DFT results

We ran r2SCAN+rVV10 on V₂Bi in I4/mmm, No. 139 and found that its formation energy from the elements is 0.0 eV/atom.

When AlMo2(BO3)3 in P-3c1 is calculated with HSE06, the formation energy from the elements is -2.3 eV/atom.